Simulation summary

1. PdIr2La4 in C2/m: r2SCAN C11 61.9 GPa, C12 40.4 GPa, C13 42.1 GPa, C22 88.2 GPa, C23 48.9 GPa, C33 85.7 GPa
2. Pt2Ni9Ge in P4/mmm: r2SCAN magnetic moment on the platinum atom 0.30 μB